cobalt substituting for silicon at the Σ5 (210)[001] symmetric tilt grain boundary in fluorite NiSi2, most favorable segregation site, 1 solute per 1.30 nm² | r2SCAN | shortest Co-Si distance from the solute: 2.29 Å | shortest Co-Ni distance from the solute: 2.47 Å | Co solute charge from Bader analysis: -0.28 e | Hirshfeld magnetic moment of the Co solute: 0.00 μB | Voronoi volume of the Co solute: 12.6 Å³